At the GGA-PBE level, the (0001) surface plane of CsS6Ti3 (space group P-31m, trigonal) (differently terminated) shows an E_surf of 0.33 J m-2.